Task: estimate the MS2 result for Hf3Zr3CoIn2 (P-62m) (remark: doubtful: it includes the strain energy of another functional's geometry).
Answer: ΔH_mix relative to Zr₆CoIn₂ (P6̄2m) and Hf₆CoIn₂ (P6̄2m) 30.54 meV atom⁻¹